r2SCAN+rVV10 with HSE06 band edges run on AgBiP2Se6 in R-3, P vacancy, site 6c at 0 0 0.22, in the growth that favours it most (remark: further charges may be stable) finished: formation energy in the +1 charge state with the Fermi level at the valence band maximum = 0.59 eV, formation energy in the 0 charge state with the Fermi level at the valence band maximum = 1.54 eV, formation energy in the -1 charge state with the Fermi level at the valence band maximum = 2.44 eV, formation energy in the -2 charge state with the Fermi level at the valence band maximum = 4.01 eV, formation energy in the -3 charge state with the Fermi level at the valence band maximum = 5.17 eV
r2SCAN on a learned potential's paths run on Hf9 Se1 W4 in P63/mmc, Se hopping between interstitial positions, path: the easiest that leads in all three directions finished: migration energy for three-dimensional diffusion = 2.73 eV
r2SCAN+rVV10 with HSE06 band edges run on ZnIn2Se2S2 in P1, F on Se's site, site 1a at 0.13 0.64 0.73, in the growth that favours it most (remark: further charges may be stable) finished: formation energy in the +1 charge state with the Fermi level at the valence band maximum = -0.08 eV, formation energy in the -1 charge state with the Fermi level at the valence band maximum = 2.98 eV
r2SCAN with HSE06 band edges run on chalcopyrite ZnSnP2, P monovacancy (V_P) finished: (0/1+) CTL above the VBM = 0.50 eV, (0/1+) CTL below the CBM = 1.17 eV, (1-/0) CTL above the VBM = 0.93 eV, (1-/0) CTL below the CBM = 0.74 eV